Simulation summary

tetragonal C2La
functional: rev-vdW-DF2
density: 5.37 g/cm³
energy above competing phases: -4 meV/atom
states at Fermi level: 0.35 per eV per atom
experimental value: density 5.29 g/cm³ (tetragonal, 298 K)